{"formula": "cubic Bi2(CO3)3", "sg": "I2_13", "case": "neutral vacant carbon site, C-rich regime", "xc": "r2SCAN", "formation energy E_f [eV]": 6.20}
{"formula": "(105)-oriented tetragonal TlCu6S4 surface", "sg": "I4/mmm", "case": "Cu termination above Cu, Cu and S", "xc": "r2SCAN", "out-of-plane displacement of outer copper atoms (positive away from the slab centre) [Å]": -0.89}
{"formula": "tetragonal ThNI", "sg": "P4/nmm", "case": "oxygen incorporated on the nitrogen sublattice", "xc": "HSE06", "(1+/0) thermodynamic transition level above the valence band edge [eV]": 3.67, "donor ionization energy (1+/0) [eV]": 0.04}
{"formula": "monoclinic SnPO3F", "sg": "P2_1/c", "case": "neutral vacant oxygen site, lattice site 4e, (x, y, z) = (0.21, 0.73, 0.71), at the O-rich chemical potential", "xc": "r²SCAN+rVV10", "formation energy E_f [eV]": 4.34}
{"formula": "orthorhombic BaTa2O6", "sg": "Pbam", "case": "neutral vacant tantalum site, Ta-rich regime", "xc": "r2SCAN", "formation energy E_f [eV]": 15.24}
{"formula": "orthorhombic Y2W3O12", "case": "fluorine incorporated on the oxygen sublattice, 8d site (0.24, 0.18, 0.48), growth conditions most favorable to the defect", "xc": "r²SCAN with HSE06 band edges", "energy of formation for net charge +1 with the electron chemical potential at the VBM [eV]": -1.93, "energy of formation for net charge 0 with the electron chemical potential at the VBM [eV]": 2.33, "energy of formation for net charge -1 with the electron chemical potential at the VBM [eV]": 7.62}
{"formula": "(110)-oriented tetragonal Sc2RuInC surface", "sg": "P4/mmm", "case": "2 Sc termination above RuInC", "xc": "r2SCAN", "electron work function [eV]": 3.32}
{"formula": "monoclinic Ca2Ta2O7", "sg": "C2/m", "case": "neodymium incorporated on the calcium sublattice", "xc": "r²SCAN with HSE06 band edges", "remark": "4f levels left out", "(1+/0) thermodynamic transition level above the valence band edge [eV]": 5.07, "donor ionization energy (1+/0) [eV]": 1.18}
{"formula": "tetragonal Cd4TeSeS2", "sg": "I-42m", "case": "fluorine incorporated on the sulfur sublattice, at the defect's most favorable μ limit", "xc": "r²SCAN+rVV10 with HSE06 band edges", "remark": "further charges may be stable", "midgap formation energy [eV]": 0.62}
{"formula": "Sr5As4", "sg": "Cmce", "case": "(001) surface, ending in 2 Sr over As, from the bulk band edges", "xc": "r²SCAN+rVV10", "conduction band minimum below the vacuum level [eV]": 1.76}
{"formula": "tetragonal AgAl3As2Se2", "sg": "P-4m2", "case": "vanadium incorporated on the aluminum sublattice, 2f position, fractional coordinates 0.5, 0.5, 0.26, optimal growth conditions for forming this defect", "xc": "r²SCAN with HSE06 band edges", "remark": "further charges may be stable", "energy of formation for net charge +2 with the electron chemical potential at the VBM [eV]": 1.26, "energy of formation for net charge +1 with the electron chemical potential at the VBM [eV]": 0.80, "energy of formation for net charge 0 with the electron chemical potential at the VBM [eV]": 1.05, "energy of formation for net charge -1 with the electron chemical potential at the VBM [eV]": 2.45, "energy of formation for net charge -2 with the electron chemical potential at the VBM [eV]": 5.34}
{"formula": "monoclinic Ca3HfZr2N6", "sg": "C2/m", "case": "aluminum incorporated on the zirconium sublattice", "xc": "r²SCAN with HSE06 band edges", "(3+/1-) thermodynamic transition level above the valence band edge [eV]": 0.23, "(3+/1-) thermodynamic transition level below the conduction band edge [eV]": 1.18}